Computed values

CaMgO2, (010) thin film, about 9 Å thick, with Zn for the outermost Mg
functional: GGA-PBEsol
ionization energy: 4.26 eV

Ca2MgSbBi(100) [#36], 9.4 Å film
functional: GGA-PBEsol
ionization energy: 3.78 eV

Rb2PdF3Br(110) [#38], 9.0 Å film
functional: HISS
remark: doubtful: the cells may differ in a second way, such as a distortion that only some of them made, so their differences needn't come from the stated change
ionization energy: 6.39 eV

CdTe(001) [#62], 7.7 Å film
functional: HSE
remark: doubtful: the cells may differ in a second way, such as a distortion that only some of them made, so their differences needn't come from the stated change
ionization energy: 5.99 eV
experiment: CdTe (phase not stated): ionisation energy = 5.78 eV (p-type, quoted as hole affinity)